Computed values

At the PBEsol level, Ge3SnC4 (Pm) (remark: doubtful) shows a Sn-site bond distance averaged over the first neighbor shell of 2.410 Å.